Simulation summary

compound & symmetry & case & functional & result \\
\hline
HfNbS4 & I-4m2, No. 119 & at 5 GPa & LAK & density of states within about 0.2 eV of the Fermi level 0.345 states/eV per atom \\
YPd2Si2 & I4/mmm, No. 139 & - & PBEsol & density of states within about 0.2 eV of the Fermi level 0.486 states/eV per atom; Drude plasma energy (mean over directions) 5.419 eV; Drude plasma energy (in the basal plane) 4.594 eV; Drude plasma energy (along c) 6.775 eV; resistivity times mean free path, ρλ (mean over directions) 11.03 10⁻¹⁶ Ω m²; resistivity times mean free path, ρλ (in the basal plane) 14.52 10⁻¹⁶ Ω m² \\
Ta3Ru2 & P4/mmm, No. 123 & +0.5% biaxial strain in the (100) plane & PBEsol & density of states within about 0.2 eV of the Fermi level 0.964 states/eV per atom; energy relative to the unstrained cell 0.047 meV/atom; mean in-plane stress, positive in tension 0.158 GPa \\
LaMn2Ge2C & P4/mmm, No. 123 & - & PBE & density of states within about 0.2 eV of the Fermi level 0.660 states/eV per atom; spin polarisation near the Fermi level -9.02 %; largest spin moment on one atom 0.649 μB \\
Fe3Pd & P-6m2, No. 187 & - & PBE & density of states within about 0.2 eV of the Fermi level 1.206 states/eV per atom; mean Fermi velocity 2.330 10⁵ m/s; spin polarisation near the Fermi level -73.65 %; largest spin moment on one atom 2.730 μB; Drude plasma energy (mean over directions) 5.426 eV; Drude plasma energy (in the basal plane) 5.729 eV \\
Zr2NS & P4/mmm, No. 123 & - & PBE+SOC & density of states within about 0.2 eV of the Fermi level 0.550 states/eV per atom; mean Fermi velocity 7.788 10⁵ m/s \\
Mg3Pd3As4 & P-43m, No. 215 & on the lattice of Mg3Cu3As4 & revTPSS & density of states within about 0.2 eV of the Fermi level 0.480 states/eV per atom \\
NaSb & P6_3/mmc, No. 194 & started as wurtzite & optB88-vdW & density of states within about 0.2 eV of the Fermi level 0.731 states/eV per atom; energy relative to the P21/c structure 603.6 meV/atom \\
Ba2FeNbO6 & Amm2, No. 38 & +1.6% biaxial strain in the (001) plane, other dimensions held & PBE & density of states within about 0.2 eV of the Fermi level 0.229 states/eV per atom; spin polarisation near the Fermi level -60.40 %; largest spin moment on one atom 3.605 μB; mean in-plane stress, positive in tension 4.034 GPa \\
NaVSe2 & R-3m & - & LDA & density of states within about 0.2 eV of the Fermi level 1.122 states/eV per atom; mean Fermi velocity 0.872 10⁵ m/s; spin polarisation near the Fermi level 99.98 %; largest spin moment on one atom 1.843 μB \\
Ir3Ga & Pm-3m, No. 221 & - & r2SCAN & density of states within about 0.2 eV of the Fermi level 1.089 states/eV per atom; mean Fermi velocity 3.086 10⁵ m/s \\
BaSrZn2Ge2 & P-6m2, No. 187 & - & RPBE & density of states within about 0.2 eV of the Fermi level 0.345 states/eV per atom \\